| Compound | Space group | System | Method | Result |
|---|---|---|---|---|
| LaYO3 | P-3m1 | 2 + 2 superlattice | PBE0@PBE | computed band gap 6.47 eV |
| Al3Ga3P2As2Sb2 | #7 | 2 + 2 superlattice | PET-MAD-S 1.6 (machine-learned potential) | bulk modulus B 64 GPa |